hybrid DFT (HSE06) predicts that YKSeS (C2/m, no. 12) (remark: doubtful: it includes the strain energy of another functional's geometry) has an energy of mixing ΔE_mix (reference states: KYS2 and KYSe2, both in space group P-3m1) of 6.969 meV per atom.